formula, symmetry, method, mean atomic volume [Å^3/atom]
PtNiAs4, P21/c, PET-OMat-S (machine-learned potential), 17.4
Zr2GeSi3N8, R3m, PET-MAD-S 1.6 (machine-learned potential), 10.4
Al3ScN4, Cm, DFT-PBEsol, 11.3
BiSb3SeTe5, Cm, DFT-PBEsol, 31.1